Computed values

Crystal, Case, Functional, Remark, "χ (bulk CBM, two-surface average) [eV]"
vacuum-separated ZrO2 (-101) slab containing 8 cation layers and constructed from the monoclinic structure (space group P21/c), "under +3% biaxial strain, clean surfaces", one-shot HSE06 on r²SCAN+rVV10 orbitals and geometries, not checked against measurements; the k-mesh can miss a band edge, 1.90
vacuum-separated HfO2 (-101) slab containing 8 cation layers and constructed from the monoclinic structure (space group P21/c), 1 O adsorbed as peroxide per 35 Å² cell on each surface, r²SCAN+rVV10, not checked against measurements; the k-mesh can miss a band edge, 3.81
vacuum-separated Hf0.5Zr0.5O2 (101) slab containing 8 cation layers and constructed from the monoclinic structure (space group P21/c), "alternating Hf and Zr planes, bare surfaces", one-shot HSE06 on r²SCAN+rVV10 orbitals and geometries, not checked against measurements; the k-mesh can miss a band edge, 1.52
a free-standing (112) film of 6 cation layers cut from anatase (I41/amd) TiO2, with 2 H2O taken up on each face per 29 Å² cell, one-shot HSE06 on r²SCAN+rVV10 orbitals and geometries, not checked against measurements; sensitive to the arrangement of H; one-shot gaps come out too wide in this compound; the k-mesh can miss a band edge, 3.23